When yttrium scandium indium nitride (Y2ScInN4) in No. 160 is calculated with SevenNet-l3i5 (machine-learned potential), the K0 is 175 GPa.
When cesium silver bismuth antimonide (Cs2AgBiSb2) in No. 115 is calculated with PET-MAD-S 1.6 (machine-learned potential), the K0 is 18 GPa.